At the DFT-r2SCAN level, an O atom (neighbours Zn at 1.86 Å (which has 3 O), Ga at 1.94 Å (6 O), In at 2.14 Å (5 O); 3.13 Å from the defect) at an O vacancy (charge +1; the missing O was bonded to 1 In, 1 Ga and 1 Zn; nearest metals Ga at 1.7 Å, Zn at 2.0 Å, In at 2.1 Å, In at 3.3 Å and Zn at 3.4 Å) in amorphous In-Ga-Zn oxide (In:Ga:Zn = 2:1:2) (remark: a learned potential made the glass; the structure isn't a minimum in HSE06; this form is never the stable one in HSE06) shows an atomic s spin population ρ_s in the PAW sphere of 0.003 electrons and a spin-up minus spin-down p occupancy of the atom's PAW sphere of 0.062 electrons.